DFT results

Bis(cyclopentadienyl)dimethylhafnium adsorbed on a full inhibitor layer of butylphosphonic acid (bound by BuPO3H2 + OH* → PC4H10O3* + H2O; 3.4 per nm²), less one molecule per cell, on amorphous SiO2 with 4.1 OH per nm² (1.45 nm² cell) was studied in transition-state theory on HSE06-D3(BJ)//r²SCAN+rVV10 (remark: not checked against measurements; one patch of a glass that a learned potential made; the slab has a lower form; with estimated vibrations), where its kB T² d ln k_des/dT for molecular desorption at 250 °C equals 0.79 eV, its common logarithm of k_des in s⁻¹ for the molecularly adsorbed species leaving intact at 150 °C equals 8.3, its common logarithm of k_des in s⁻¹ for the molecularly adsorbed species leaving intact at 250 °C equals 10.1 and its common logarithm of k_des in s⁻¹ for the molecularly adsorbed species leaving intact at 350 °C equals 11.3. Dimethylbis(methylcyclopentadienyl)hafnium adsorbed on a-Si3N4 with 4.3 NH2/nm² and 4.3 NH/nm² (2.33 nm² supercell) was studied in transition-state theory on optB88-vdW//r²SCAN+rVV10 (remark: not checked against measurements; one patch of a glass that a learned potential made; the slab has a lower form), where its kB T² d ln k_des/dT for molecular desorption at 250 °C equals 0.89 eV, its common logarithm of k_des in s⁻¹ for the molecularly adsorbed species leaving intact at 150 °C equals 7.2, its common logarithm of k_des in s⁻¹ for the molecularly adsorbed species leaving intact at 250 °C equals 9.3, its common logarithm of k_des in s⁻¹ for the molecularly adsorbed species leaving intact at 350 °C equals 10.6 and its common logarithm of k_des in s⁻¹ for the molecularly adsorbed species leaving intact at 450 °C equals 11.6. MoO2Cl2 adsorbed on a full inhibitor layer of acetylacetone (enol) (bound by Hacac → C5H7O2* + ½ H2; 3.3 per nm²), less one molecule per cell, on bare molybdenum(110) (1.54 nm² supercell) was studied in transition-state theory on optB88-vdW//r²SCAN+rVV10 (remark: not checked against measurements; its electronic state is in doubt; with estimated vibrations), where its kB T² d ln k_des/dT for molecular desorption at 400 °C equals 2.82 eV, its common logarithm of k_des in s⁻¹ for the molecularly adsorbed species leaving intact at 250 °C equals -9.1, its common logarithm of k_des in s⁻¹ for the molecularly adsorbed species leaving intact at 400 °C equals -3.0 and its common logarithm of k_des in s⁻¹ for the molecularly adsorbed species leaving intact at 550 °C equals 0.9. Within transition-state theory on rev-vdW-DF2//r²SCAN+rVV10, HfCl4 adsorbed on a full inhibitor layer of diethyl sulfide (bound by Et2S → C2H5S* + C2H5*; 2.5 per nm²) on bare ruthenium(0001) (1.57 nm² supercell) (remark: not checked against measurements; the inhibitors move aside, over an unknown barrier; with estimated vibrations) is found to have a kB T² d ln k_des/dT for molecular desorption at 250 °C of 1.34 eV, a common logarithm of k_des in s⁻¹ for the molecularly adsorbed species leaving intact at 150 °C of 1.7, a common logarithm of k_des in s⁻¹ for the molecularly adsorbed species leaving intact at 250 °C of 4.7 and a common logarithm of k_des in s⁻¹ for the molecularly adsorbed species leaving intact at 350 °C of 6.8.